{"compound": "free pair of neutral cobalt and xenon atoms", "system": "lowest-energy state found, classical scattering from the repulsive branch, as a function of c.m. collision energy", "method": "scalar-relativistic MP2", "remark": "not checked against measurements; less sure, as one determinant describes the pair poorly; far from CCSD(T), as second order isn't enough", "momentum-transport cross section for collisions at 100 eV [Å²]": 4.38}
{"compound": "amorphous Al2O3 with 7.2 OH per nm²", "system": "reaction O-H* + WCl5 → O-WCl4* + HCl at a full inhibitor layer of acetylacetone (enol) (bound by Hacac + OH* → C5H7O2* + H2O; 3.6 per nm²), 1.11 nm² cell, gas at 10 Pa", "method": "transition-state theory on optB88-vdW//r2SCAN+rVV10", "remark": "not checked against measurements; a surface atom is drawn up, over an unknown barrier; an unconfirmed saddle; one patch of a glass that a learned potential made; the slab has a lower form; with estimated vibrations", "kB T² d ln k/dT for the reaction from the adsorbed state at 400 °C [eV]": 1.51, "base-10 logarithm of the unimolecular rate constant from the adsorbed state in s⁻¹ at 400 °C": 0.9, "log10 kr (reverse reaction, kr in s⁻¹) at 400 °C": 4.3, "base-10 logarithm of the reactive sticking coefficient, 400 °C": -10.1}
{"compound": "gas-phase ion-pair dissociation e⁻ + MoH2Cl4 → MoH2Cl3⁺ (rearranged) + Cl⁻ + e⁻", "method": "B2GP-PLYP-D3(BJ)//ωB97X-D3(BJ)", "remark": "not checked against measurements; the neutral has a lower form", "thermochemical reaction threshold ΔE(0 K) [eV]": 6.91}
{"compound": "gas-phase reaction SiH3Me → SiH3 + Me", "method": "CCSD(T)//PBE0-D3(BJ)", "BDE at 298 K [kJ mol⁻¹]": 366.8}